Computed values

| Compound | Symmetry | Case | Functional | Remark | Result |
|---|---|---|---|---|---|
| Y4CNS2 | P2/m | - | DFT-r2SCAN | - | volume 18.3 Å³ per atom |
| Cu₂MnSbS₄ | I4̄2m, no. 121 | - | rMS-RPBEl | - | ΔH_f -0.22 eV per atom |
| MoCr2Al | Fm-3m | - | DFT-r2SCAN | doubtful; without LO-TO splitting | maximum zone-center phonon frequency (no LO-TO splitting) 354 1/cm |
| Sc₃C₂ | R3̄m, no. 166 | - | DFT-r2SCAN | without LO-TO splitting | maximum zone-center phonon frequency (no LO-TO splitting) 618 1/cm |
| ordered Ge₀.₃₇₅Si₀.₆₂₅ | R3m, no. 160 | constrained to the Sn₃Si₅ lattice | DFT (LDA) | - | theoretical lowest direct bandgap 0.468 eV |
| wolframite-type nickel molybdate | P2/c, no. 13 | -1% (001) biaxial strain | MACE-MPA-0+D3(BJ) (machine-learned potential) | not the ground state | lowest optical-branch frequency at the BZ center (negative for an imaginary mode) 99.24 1/cm |
| AuIn₃P₂Te₂ | P4̄m2, no. 115 | - | PET-MAD-S 1.6 (machine-learned potential) | - | ΔH_f -0.31 eV per atom |
| AgI₃ | R3̄m, no. 166 | - | DFT-r2SCAN | - | theoretical lowest direct bandgap 0.324 eV |
| hcp nickel | - | strained +3% in shear between [11̄00] and [112̄0] | ADP (force field) | - | E(ε) − E(0) 2.353 meV per atom; shear stress 2.291 GPa |
| Hf2Mo | Cmcm | +2% uniaxial strain along [010], other dimensions held | HSE12 | - | density of states within about 0.2 eV of the Fermi energy 0.701 states/eV per atom; E(ε) − E(0) 5.394 meV per atom; uniaxial stress σ (positive in tension) 4.262 GPa |
| strontium thiogallate (SrGa₂S₄) | I422, no. 97 | - | DFT-HSE06 | - | volume 23.9 Å³ per atom |
| Al₄N₃Sb | Pm, no. 6 | - | DFT-r2SCAN | without LO-TO splitting | maximum zone-center phonon frequency (no LO-TO splitting) 800 1/cm |
| Sr2ZnO2Cl2 | I4/mmm | - | BLYP | - | electron effective mass m* 0.35 mₑ |
| BaSi₄O₉ | C2, no. 5 | - | DFT-r2SCAN | - | volume 11.4 Å³ per atom |
| HfGa2Al | I4/mmm | - | DFT-HSE06 | - | volume 16.9 Å³ per atom |
| WMoRhAl₉ | P312, no. 149 | - | DFT-HSE06 | - | density of states within about 0.4 eV of the Fermi energy 0.245 states/eV per atom |
| La₃CuSnSe₇ | P6₃, no. 173 | -1.2% (0001) biaxial strain | DFT-PBEsol | - | lowest optical-branch frequency at the BZ center (negative for an imaginary mode) 38.52 1/cm |
| ordered Al₀.₄In₀.₂Ga₀.₄As | Cm, no. 8 | -1.2% (010) biaxial strain | TPSS | - | theoretical lowest direct bandgap 0.987 eV |
| Rb₂AgTlI₄ | P2/m, no. 10 | - | DFT-HSE06 | without LO-TO splitting | maximum zone-center phonon frequency (no LO-TO splitting) 125 1/cm |
| ordered Ga₀.₄Al₀.₂In₀.₄N | R3m, no. 160 | - | r²SCAN+SOC | - | ΔH_f -0.52 eV per atom |
| Ti₂Si₃C₅ | P3m1, no. 156 | - | PET-MAD-S 1.6 (machine-learned potential) | - | C44 81.59 GPa; ν (Hill average) 0.248; polycrystalline longitudinal sound velocity 9.826 km/s; polycrystalline transverse sound velocity 5.691 km/s; Debye temperature from elastic constants 835.9 K |
| Bi2O2Te | I4/mmm | +0.8% biaxial strain in the (001) plane | DFT-HSE06 | - | theoretical lowest direct bandgap 1.605 eV; E(ε) − E(0) 1.489 meV per atom; half-trace of the in-plane stress tensor (compression negative) 1.472 GPa |
| Zr₂NbCo₂ | Immm, no. 71 | (001) biaxial strain, ε_∥ = +3.6%, ε_⊥ = 0 | rVV10 | - | density of states within about 0.2 eV of the Fermi energy 0.969 states/eV per atom |
| CoGeSi | P21/m | - | DFT-HSE06 | - | theoretical energy band gap 0.00 eV |